{"compound": "Fe2Li6Na8O9", "space_group": "P1", "method": "DFT-r2SCAN", "maximum spin magnetic moment on a single atom [μ_B]": 3.520}
{"compound": "YCo6Ga6", "space_group": "Immm", "method": "DFT-PBE", "maximum spin magnetic moment on a single atom [μ_B]": 0.730}
{"compound": "ordered Ru2Ge0.5Si0.5", "space_group": "P-6m2", "method": "DFT-HSE06", "maximum spin magnetic moment on a single atom [μ_B]": 1.403}
{"compound": "Cr2YLaO6", "space_group": "R3", "method": "DFT-PBE", "maximum spin magnetic moment on a single atom [μ_B]": 2.526}
{"compound": "AlFeBi2S6", "space_group": "R3", "method": "DFT-PBEsol", "maximum spin magnetic moment on a single atom [μ_B]": 3.447}
{"compound": "TiEuB3", "space_group": "P2_1/m", "method": "PBE+U", "maximum spin magnetic moment on a single atom [μ_B]": 6.730}
{"compound": "spinel cadmium selenochromite", "system": "+2% [111] uniaxial strain, lateral dimensions fixed", "method": "WC", "maximum spin magnetic moment on a single atom [μ_B]": 3.272}
{"compound": "Ge2VBiS5", "space_group": "P3m1", "method": "DFT-r2SCAN", "maximum spin magnetic moment on a single atom [μ_B]": 1.964}
{"compound": "CrMo3Hf9As", "space_group": "P6_3/mmc", "method": "DFT-PBE", "maximum spin magnetic moment on a single atom [μ_B]": 0.000}
{"compound": "VSnAs2Cl2", "space_group": "P2/m", "system": "at 2 GPa", "method": "HSEsol", "maximum spin magnetic moment on a single atom [μ_B]": 1.393}
{"compound": "Ga2Zn6Gd3", "space_group": "I4mm", "method": "PBE+U", "maximum spin magnetic moment on a single atom [μ_B]": 7.040}
{"compound": "orthorhombic yttrium orthochromite", "experimental value": "ordered moment 3 μB (orthorhombic perovskite, for Cr, neutron diffraction)", "method": "DFT-PBE", "remark": "not the ground state", "maximum spin magnetic moment on a single atom [μ_B]": 2.355}
{"compound": "Ni20B6Sn3", "space_group": "Fm-3m", "system": "uniaxial strain ε = -3% along [111]", "method": "DFT-r2SCAN", "maximum spin magnetic moment on a single atom [μ_B]": 0.066, "strain energy per atom [meV per atom]": 7.581, "tension-positive uniaxial stress [GPa]": -8.007}
{"compound": "La2NiRuO6", "space_group": "P21/c", "method": "DFT-r2SCAN", "maximum spin magnetic moment on a single atom [μ_B]": 1.600}
{"compound": "cubic perovskite rubidium manganese trifluoride", "system": "biaxially strained by -4.5% in the (001) plane", "method": "PBE+U", "maximum spin magnetic moment on a single atom [μ_B]": 4.592}
{"compound": "RuZrCa2O6", "space_group": "P4/mmm", "method": "DFT-PBEsol", "remark": "not the ground state; doubtful", "maximum spin magnetic moment on a single atom [μ_B]": 0.368}